Simulation summary

Formula	Symmetry	System	Method	Remark	Result
hexagonal Ir2Ti3Ge3	P-62m	-	DFT (r2SCAN)	-	cell parameter a 7.073 angstrom; unit-cell parameter c 2.921 angstrom
triclinic TiHf2Te9	P-1	-	PET-OMat-S (machine-learned potential)	doubtful: it includes the strain energy of another functional's geometry	formation energy referenced to the P21/m phases of HfTe3 and TiTe3 2.115 meV atom⁻¹
monoclinic Zr3Hf4C2N5	Cm	P-for-C substitution (P_{C}) (next to 3 Hf and 3 Zr), substitution level 1/6	hybrid DFT (HSE06)	-	DOS within ~0.4 eV of EF 0.250 states/eV per atom
TlSr	-	(110) film, ≈8 Å thick, Sr → Mg substitution at the outermost Sr sites	hybrid DFT (HSE06)	-	workfunction 3.65 eV